According to DFT-PBEsol, a CdZnNCl(11-20) slab (R3m, rhombohedral) (d_slab = 6.9 Å) has a surface energy of 0.37 J/m². At the r2SCAN+SOC level, the (001) surface of Ni3In2Bi2 (C2/m) (15.7 Å film) (remark: doubtful: it includes the strain energy of another functional's geometry) shows a surface energy of 0.55 J/m². According to PET-MAD-S 1.6 (machine-learned potential), a ZrTiN2(110) slab (P4/mmm, tetragonal) (d_slab = 6.7 Å) has a surface energy of 1.36 J/m². At the DFT (LDA) level, a NiCu6(100) slab (C2/m, monoclinic) (d_slab = 12.6 Å) (remark: doubtful: it includes the strain energy of another functional's geometry) shows a surface energy of 2.04 J/m². According to EAM (force field), a TiAl4(001) slab (Immm, orthorhombic) (d_slab = 14.0 Å) has a surface energy of 0.90 J/m². According to DFT-r2SCAN, the (11-20) surface of CoAgAl (P3m1) (4.2 Å film) (remark: doubtful: it includes the strain energy of another functional's geometry) has a surface energy of 1.39 J/m². According to PET-OMat-S (machine-learned potential), a TiPtNiAl3(010) slab (Amm2, orthorhombic) (d_slab = 5.8 Å) has a surface energy of 1.57 J/m². At the DFT-PBEsol level, an Al4SiO8(001) slab (C2/m, monoclinic) (d_slab = 14.8 Å) shows a surface energy of 1.88 J/m². According to EAM (force field), a TiFe(110) slab (Pm-3m, cubic) (d_slab = 8.2 Å) has a surface energy of 1.79 J/m². At the PET-OMat-S (machine-learned potential) level, a CoPt(11-20) slab (R-3m, rhombohedral) (d_slab = 5.3 Å) shows a surface energy of 2.15 J/m². According to DFT-PBE, a ditantalum silicide(101) slab (I4/mcm, tetragonal) (d_slab = 9.8 Å) has a surface energy of 2.58 J/m². At the DFT-PBE level, a tantalum arsenide(100) slab (I41md, tetragonal) (d_slab = 6.8 Å) (remark: doubtful: it includes the strain energy of another functional's geometry) shows a surface energy of 2.16 J/m². At the SevenNet-0 (machine-learned potential) level, a B2NAs(010) slab (C2/m, monoclinic) (d_slab = 5.3 Å) shows a surface energy of 0.56 J/m². At the DFT-PBE level, a HfZr2N3(001) slab (Immm, orthorhombic) (d_slab = 19.4 Å) shows a surface energy of 2.53 J/m². According to DFT-PBEsol, a 4H-zinc sulfide(11-20) slab (d_slab = 7.6 Å) has a surface energy of 0.50 J/m². According to DFT-PBEsol, a GaAl2PAs2(11-20) slab (P3m1, trigonal) (d_slab = 7.9 Å) has a surface energy of 0.81 J/m². According to PET-OMat-S (machine-learned potential), the (001) surface plane of cassiterite (tin dioxide) (d_slab = 9.6 Å) has a surface energy of 1.75 J/m². At the PET-OMat-S (machine-learned potential) level, the (110) surface of B2 CoAl (Pm-3m) (6.0 Å film) shows a surface energy of 2.10 J/m². According to rSCAN, the (100) surface of GaAl4As5 (Imm2) (8.0 Å film) (remark: doubtful: it includes the strain energy of another functional's geometry) has a surface energy of 0.82 J/m². At the PET-MAD-S 1.6 (machine-learned potential) level, a HfZrSi2(010) slab (P21/m, monoclinic) (d_slab = 5.7 Å) shows a surface energy of 1.98 J/m². At the DFT-PBE level, a Mg6S3Te2Se(10-10) slab (P31m, trigonal) (d_slab = 6.4 Å) shows a surface energy of 0.36 J/m². According to PET-MAD-S 1.6 (machine-learned potential), a PdAu3(100) slab (C2/m, monoclinic) (d_slab = 9.4 Å) has a surface energy of 1.09 J/m². According to DFT-PBEsol, the (110) surface of PtNiSi2 (P4mm) (9.2 Å film) has a surface energy of 0.93 J/m². At the DFT-PBEsol level, a PtSeTe(11-20) slab (P3m1, trigonal) (d_slab = 9.8 Å) shows a surface energy of 0.95 J/m².